When a (0001) slab of rhombohedral yttrium uranium oxide (Y₆UO₁₂) (R3̄) (on: anion) is calculated with DFT (r2SCAN), the adsorption energy of CH3 on an anion is 0.34 eV.